DFT results

At the r2SCAN+rVV10 level, the ReBi3BaNaKO13(0001) surface (P-3, #147) shows a semilocal IP of 8.60 eV and an electron affinity χ from a semilocal functional of 6.82 eV. At the hybrid DFT (HSE06) level, GaSbSiSe2 (P63mc, #186) shows a calculated Eg^dir of 1.35 eV. According to r2SCAN+rVV10, Bi2ScEr (P-3m1, #164) has a calculated density of 9.01 g cm⁻³, an energy relative to the most stable decomposition products of 30 meV per atom and a total density of states (TDOS) at EF of 0.17 per eV per atom. According to r2SCAN+rVV10, a neutral Te vacancy in Sr5Bi2Te2 (P21/c) (Te-rich) has an energy of formation of 4.45 eV.